First-principles data

formula; system; method; remark; result
breakdown of Al(C2H5)Br2 already adsorbed on Al/Sc-terminated Al3Sc(111) into AlBr2* and C2H5*; -; RPBE//rev-vdW-DF2; this method puts whole depositions too far uphill; reaction energy (each species adsorbed separately) 0.34 eV
otherwise bare Ge0.875Sn0.125(001)-2×1 surface, biaxially strained by −1.9% to match the in-plane lattice of Ge; reaction H* + H* → H2(g) (recombinative desorption) at neighbouring atoms of two dimers in one row (Ge-H and Ge-H), 2.56 nm² cell; RPBE//r²SCAN+rVV10; "not checked against measurements; a state with two lone dangling bonds may have a lower, spin-polarized form; one random arrangement of the alloy"; "reaction energy (to the separated products) 0.54 eV; reaction energy (to the adsorbed products, before desorption) 0.57 eV; desorption energy of the gaseous product -0.03 eV"